Simulation summary

compound & symmetry & functional & result \\
\hline
Y$_{2}$Ag$_{3}$ScTe$_{6}$ & C2/m & HSE06 & computed minimum direct energy gap 1.65 eV; computed E$_{g}$ (with SOC) 0.93 eV; computed direct band gap with SOC 1.41 eV \\
Na$_{2}$YAcS$_{4}$ & P2/m & HSE06 & computed minimum direct energy gap 3.41 eV; computed E$_{g}$ (with SOC) 3.27 eV; computed direct band gap with SOC 3.36 eV \\
K$_{2}$UOs$_{3}$O$_{12}$ & C2 & HSE06 & computed minimum direct energy gap 0.72 eV \\
In$_{2}$HfBr$_{5}$Cl & I4mm & HSE06 & computed minimum direct energy gap 3.75 eV; computed E$_{g}$ (with SOC) 3.52 eV; computed direct band gap with SOC 3.70 eV \\
C$_{14}$H$_{8}$N$_{6}$S$_{2}$ & P-1 & HSE06 & computed minimum direct energy gap 3.54 eV; computed E$_{g}$ (with SOC) 3.48 eV \\
RbPbPdF$_{6}$ & Imma & HSE06 & computed minimum direct energy gap 3.03 eV \\
ThAgPO & P4/nmm & HSE06 & computed minimum direct energy gap 0.73 eV; computed E$_{g}$ (with SOC) 0.30 eV; computed direct band gap with SOC 0.63 eV \\
Mg2OS & Pmmn & HSE06 & computed minimum direct energy gap 4.37 eV; computed E$_{g}$ (with SOC) 4.36 eV \\
K3PdIn3O8 & R-3m & HSE06 & computed minimum direct energy gap 3.57 eV; computed E$_{g}$ (with SOC) 3.08 eV \\
AcMnO$_{2}$S & Cmcm & HSE06 & computed minimum direct energy gap 3.38 eV; computed E$_{g}$ (with SOC) 3.25 eV \\
NiInPuO$_{6}$ & P-31c & HSE06 & computed minimum direct energy gap 2.49 eV \\
ordered CsI$_{0.75}$Cl$_{0.25}$ & Cmmm & HSE06 & computed minimum direct energy gap 4.91 eV; computed E$_{g}$ (with SOC) 4.63 eV; computed direct band gap with SOC 4.63 eV \\